First-principles data

Calculations on a Ga atom (neighbours O at 1.90, 1.91, 1.94, 1.97 and 1.99 Å; nearest metal Ga at 2.81 Å) in a-InGaZnO4 cooled at a rate of 3 × 10¹² K/s (pristine, quenched model 8) with LAK ΔSCF on r2SCAN geometries (remark: not checked against measurements; a learned potential made the glass) yield a Ga 2p BE shift vs. mean Ga BE of the defect-free film of -0.11 eV.